Simulation summary

Compound & System & Method & Remark & Binding energy per atom relative to free atoms (positive = bound) [eV] \\
\hline
Nb cluster of 6 atoms on β-Si$_3$N$_4$(10-10) carrying 4.5 NH$_2$/nm² and 4.5 NH/nm² & minimum-energy configuration found, non-reacted with the surface & DFT-PBEsol & the same calculation in r2SCAN+rVV10 missed its lab check; rests on an intact structure that is metastable against reacting with the surface; the program warned about an electronic state & 5.30 \\